First-principles data

formula & method & remark & hop frequency per pathway in the second easiest direction at 25 °C [s⁻¹] & hop frequency per pathway in the second easiest direction at 100 °C [s⁻¹] & hop frequency per pathway in the second easiest direction at 250 °C [s⁻¹] & hop frequency per pathway in the second easiest direction at 400 °C [s⁻¹] \\
\hline
titanium adatom on molybdenum (211) & transition-state theory on r2SCAN+rVV10 & this method missed its lab check on barriers; the slab's magnetism may be an artefact & 6.2e-23 & 6.5e-16 & 6.6e-08 & 0.0018 \\
single Au atom adsorbed on Cu(110) at a biaxial strain of −1.5% & transition-state theory on PBEsol with r2SCAN+rVV10's prefactor & not checked against measurements & 6.8e-07 & 0.0036 & 63 & 14000 \\
single vanadium adatom on the bare NiSi(010) surface indexed in the Pnma setting with b as the smallest lattice parameter & transition-state theory on RPBE with r2SCAN+rVV10's prefactor & the same calculation in r2SCAN+rVV10 missed its lab check on barriers; the adatom is metastable, as it's lower once it enters or rearranges the surface; probably depends on the cell's size; functionals disagree on its spin; the thin slab distorts; the surface is metastable, as it has a lower form & 5.2e-20 & 1.6e-13 & 3.8e-06 & 0.047 \\